Simulation summary

PET-MAD-S 1.6 (machine-learned potential) gives the cesium barium iodide Cs₂BaI₄ (C2/m, #12) a volume of 52.3 Å³/atom.

DFT-PBEsol gives Y2O2Se (I4/mmm) a volume of 17.2 Å³/atom.

DFT-r2SCAN gives Sc₄Ir₂CoNi intermetallic (C2/m, #12) a volume of 16.0 Å³/atom.

r2SCAN+rVV10 predicts that CuF₂MnO₂ (Cmmm, #65) has a volume of 11.1 Å³/atom.